Computed values

We ran DD-RSH-CAM on O on Sb's site in zinc-blende InSb (F-43m) (remark: this charge state isn't settled) and found that its nearest-neighbour O–In distance, charge state +1 is 2.18 Å and its O displacement from the ideal lattice site, charge state +1 is 0.64 Å.

We ran HSE on O on As's site in zinc-blende InAs (F-43m) and found that its nearest-neighbour O–In distance, charge state +1 is 2.22 Å and its O displacement from the ideal lattice site, charge state +1 is 0.45 Å.